ordered Ge0.75Si0.25O2 (space group No. 148) ([1-100] axis strained uniaxially by -1.6%) was studied in DFT (PBEsol), where its volume equals 8 Å³/atom.
W3Fe (space group No. 166) was studied in DFT (LDA), where its volume equals 14 Å³/atom.
ordered PtGe0.5Si0.5 (space group No. 11) (ε_biax = -0.5% in the (001) plane) was studied in DFT (PBEsol), where its volume equals 15 Å³/atom.
Within DFT (LDA), Sb3Se2S (space group P-3m1) is found to have a volume of 24 Å³/atom.
Within DFT (PBEsol), TaReSi (space group Ima2) (+1.5% biaxial strain in the (100) plane) is found to have a volume of 15 Å³/atom.
Within MACE-MPA-0 (machine-learned potential), Fe2Co2PtNi3 (space group No. 99) is found to have a volume of 12 Å³/atom.
Within SevenNet-l3i5 (machine-learned potential), CoPtPdZn (space group No. 25) (ε_biax = +2% in the (100) plane) is found to have a volume of 15 Å³/atom.
ordered Ge0.0625Si0.9375 (space group No. 38) (ε_biax = +1.5% in the (010) plane) was studied in GFN1-xTB (tight binding), where its volume equals 23 Å³/atom.